With r2SCAN on r2SCAN+rVV10 geometries, we obtain for γ-InSe (R3m) doped with Sn on 3.12% of the In sites (5.3×10²⁰ cm⁻³) (bulk layered crystal, periodic array of neutral dopants, site beside 3 Se and 1 In (in its layer's upper half, along z), at the undoped r2SCAN+rVV10 lattice, site symmetry m, no spin-orbit coupling) (remark: not checked against measurements; another form is close in energy, and other methods may prefer it; its carriers are neither clearly free nor bound) a shift of the valence band maximum on doping, referenced to the host atomic cores of -0.022 eV, an unfolded weight at the valence band edge Ev of 98 %, a Sn share of the VB edge of 0.6 % and a minority-minus-majority spin splitting of the valence band maximum (VBM) of 0.010 eV.